Calculated properties

r²SCAN+rVV10 run on polar orthorhombic (Pca21) HfO2 with Sc on 6.25% of the cation sites and compensating vacancies on 1.56% of the O sites, (111) film at -3% biaxial strain, one quasi-random Hf30Sc2O63 cell, uniform polarization reversal through the tetragonal structure (remark: not checked against measurements) finished: energy barrier for polarization reversal = 38.7 meV per formula unit, energy of the switched state relative to the initial state, with the dopant sites unchanged = 0.7 meV per formula unit, half the switched polarization along c = 54.6 μC cm⁻², projection of the spontaneous electric polarisation onto the film normal = 32.9 μC cm⁻²